- Hf2SbAs [R3m]: r²SCAN imaginary part of the dielectric constant due to interband transitions at 0.5 eV 46, imaginary part of the dielectric constant due to interband transitions at 0.75 eV 55, imaginary part of the dielectric constant due to interband transitions at 1 eV 37, imaginary part of the dielectric constant due to interband transitions at 1.25 eV 28, imaginary part of the dielectric constant due to interband transitions at 1.5 eV 23, imaginary part of the dielectric constant due to interband transitions at 2 eV 20
- Sr3Rh2Pd2Sb4 [P-3m1]: r2SCAN+rVV10 imaginary part of the dielectric constant due to interband transitions at 3 eV 5.6, imaginary part of the dielectric constant due to interband transitions at 5 eV 5.9
- Ti2Mn2Sn [Cmmm]: r²SCAN imaginary part of the dielectric constant due to interband transitions at 3 eV 17, imaginary part of the dielectric constant due to interband transitions at 5 eV 7.5
- Y3Rh9Ga3Si2 [P-62m]: r²SCAN imaginary part of the dielectric constant due to interband transitions at 0.5 eV 56, imaginary part of the dielectric constant due to interband transitions at 0.75 eV 47, imaginary part of the dielectric constant due to interband transitions at 1 eV 35, imaginary part of the dielectric constant due to interband transitions at 1.25 eV 33, imaginary part of the dielectric constant due to interband transitions at 1.5 eV 24, imaginary part of the dielectric constant due to interband transitions at 2 eV 21
- MoNi5Zn4 [P4/mmm]: r²SCAN imaginary part of the dielectric constant due to interband transitions at 0.5 eV 84, imaginary part of the dielectric constant due to interband transitions at 0.75 eV 65, imaginary part of the dielectric constant due to interband transitions at 1 eV 34, imaginary part of the dielectric constant due to interband transitions at 1.25 eV 31, imaginary part of the dielectric constant due to interband transitions at 1.5 eV 24, imaginary part of the dielectric constant due to interband transitions at 2 eV 20
- Sr3RhGe3 [Cmcm]: r²SCAN imaginary part of the dielectric constant due to interband transitions at 3 eV 10, imaginary part of the dielectric constant due to interband transitions at 5 eV 6.4
- Ca2Cu4In3 [Cmce]: r²SCAN imaginary part of the dielectric constant due to interband transitions at 0.5 eV 98, imaginary part of the dielectric constant due to interband transitions at 0.75 eV 55, imaginary part of the dielectric constant due to interband transitions at 1 eV 41, imaginary part of the dielectric constant due to interband transitions at 1.25 eV 29, imaginary part of the dielectric constant due to interband transitions at 1.5 eV 23, imaginary part of the dielectric constant due to interband transitions at 2 eV 12
- Sr3Ir [Cmcm]: r2SCAN+rVV10 imaginary part of the dielectric constant due to interband transitions at 0.5 eV 32, imaginary part of the dielectric constant due to interband transitions at 0.75 eV 23, imaginary part of the dielectric constant due to interband transitions at 1 eV 21, imaginary part of the dielectric constant due to interband transitions at 1.25 eV 17, imaginary part of the dielectric constant due to interband transitions at 1.5 eV 15, imaginary part of the dielectric constant due to interband transitions at 2 eV 12
- Mg2Ir3PtGe4 [P-4m2]: r²SCAN imaginary part of the dielectric constant due to interband transitions at 0.5 eV 62, imaginary part of the dielectric constant due to interband transitions at 0.75 eV 46, imaginary part of the dielectric constant due to interband transitions at 1 eV 35, imaginary part of the dielectric constant due to interband transitions at 1.25 eV 30, imaginary part of the dielectric constant due to interband transitions at 1.5 eV 24, imaginary part of the dielectric constant due to interband transitions at 2 eV 20
- LaRu2Sb2 [I4/mmm]: r²SCAN imaginary part of the dielectric constant due to interband transitions at 3 eV 12, imaginary part of the dielectric constant due to interband transitions at 5 eV 9.3
- ZrCu4Zn5 [P4/mmm]: r²SCAN imaginary part of the dielectric constant due to interband transitions at 0.5 eV 114, imaginary part of the dielectric constant due to interband transitions at 0.75 eV 67, imaginary part of the dielectric constant due to interband transitions at 1 eV 34, imaginary part of the dielectric constant due to interband transitions at 1.25 eV 17, imaginary part of the dielectric constant due to interband transitions at 1.5 eV 9.4, imaginary part of the dielectric constant due to interband transitions at 2 eV 5.9
- Y3Mg2Zn [P4/mmm]: r²SCAN imaginary part of the dielectric constant due to interband transitions at 0.5 eV 56, imaginary part of the dielectric constant due to interband transitions at 0.75 eV 29, imaginary part of the dielectric constant due to interband transitions at 1 eV 23, imaginary part of the dielectric constant due to interband transitions at 1.25 eV 27, imaginary part of the dielectric constant due to interband transitions at 1.5 eV 23, imaginary part of the dielectric constant due to interband transitions at 2 eV 16
- Ti3WC4 [R-3m]: r²SCAN imaginary part of the dielectric constant due to interband transitions at 3 eV 19, imaginary part of the dielectric constant due to interband transitions at 5 eV 11
- Ti5Fe4In [P4/mmm]: r²SCAN imaginary part of the dielectric constant due to interband transitions at 0.5 eV 54, imaginary part of the dielectric constant due to interband transitions at 0.75 eV 36, imaginary part of the dielectric constant due to interband transitions at 1 eV 29, imaginary part of the dielectric constant due to interband transitions at 1.25 eV 27, imaginary part of the dielectric constant due to interband transitions at 1.5 eV 25, imaginary part of the dielectric constant due to interband transitions at 2 eV 20
- Ir2Sn3 [P6_3/mmc]: r²SCAN imaginary part of the dielectric constant due to interband transitions at 0.5 eV 37, imaginary part of the dielectric constant due to interband transitions at 0.75 eV 26, imaginary part of the dielectric constant due to interband transitions at 1 eV 18, imaginary part of the dielectric constant due to interband transitions at 1.25 eV 26, imaginary part of the dielectric constant due to interband transitions at 1.5 eV 21, imaginary part of the dielectric constant due to interband transitions at 2 eV 15
- Ca12Ag6Ga [Im-3]: r²SCAN imaginary part of the dielectric constant due to interband transitions at 0.5 eV 112, imaginary part of the dielectric constant due to interband transitions at 0.75 eV 59, imaginary part of the dielectric constant due to interband transitions at 1 eV 26, imaginary part of the dielectric constant due to interband transitions at 1.25 eV 16, imaginary part of the dielectric constant due to interband transitions at 1.5 eV 16, imaginary part of the dielectric constant due to interband transitions at 2 eV 11
- NiPd3Sn2 [Ibam]: r²SCAN imaginary part of the dielectric constant due to interband transitions at 3 eV 11, imaginary part of the dielectric constant due to interband transitions at 5 eV 6.4
- Sr2Pd3Bi4 [Fmmm]: r2SCAN+rVV10 imaginary part of the dielectric constant due to interband transitions at 0.5 eV 45, imaginary part of the dielectric constant due to interband transitions at 0.75 eV 38, imaginary part of the dielectric constant due to interband transitions at 1 eV 28, imaginary part of the dielectric constant due to interband transitions at 1.25 eV 23, imaginary part of the dielectric constant due to interband transitions at 1.5 eV 24, imaginary part of the dielectric constant due to interband transitions at 2 eV 17
- In8As [I4/mmm]: r²SCAN imaginary part of the dielectric constant due to interband transitions at 3 eV 9.2, imaginary part of the dielectric constant due to interband transitions at 5 eV 1.7
- LaAl4 [Imma]: r²SCAN imaginary part of the dielectric constant due to interband transitions at 0.5 eV 80, imaginary part of the dielectric constant due to interband transitions at 0.75 eV 63, imaginary part of the dielectric constant due to interband transitions at 1 eV 49, imaginary part of the dielectric constant due to interband transitions at 1.25 eV 50, imaginary part of the dielectric constant due to interband transitions at 1.5 eV 45, imaginary part of the dielectric constant due to interband transitions at 2 eV 34
- BaSrCuSi3 [Fmmm]: r²SCAN imaginary part of the dielectric constant due to interband transitions at 0.5 eV 14, imaginary part of the dielectric constant due to interband transitions at 0.75 eV 19, imaginary part of the dielectric constant due to interband transitions at 1 eV 12, imaginary part of the dielectric constant due to interband transitions at 1.25 eV 10, imaginary part of the dielectric constant due to interband transitions at 1.5 eV 12, imaginary part of the dielectric constant due to interband transitions at 2 eV 9.5
- CeAc2CrO6 [Fm-3m]: r2SCAN+U imaginary part of the dielectric constant due to interband transitions at 0.5 eV 0.01, imaginary part of the dielectric constant due to interband transitions at 0.75 eV 0.02, imaginary part of the dielectric constant due to interband transitions at 1 eV 0.09, imaginary part of the dielectric constant due to interband transitions at 1.25 eV 0.21, imaginary part of the dielectric constant due to interband transitions at 1.5 eV 0.27, imaginary part of the dielectric constant due to interband transitions at 2 eV 0.62
- PdSnBi [F-43m]: r2SCAN+rVV10 imaginary part of the dielectric constant due to interband transitions at 3 eV 9.5, imaginary part of the dielectric constant due to interband transitions at 5 eV 6.8
- LaNi2Ga [Pmma]: r²SCAN imaginary part of the dielectric constant due to interband transitions at 3 eV 13, imaginary part of the dielectric constant due to interband transitions at 5 eV 7.1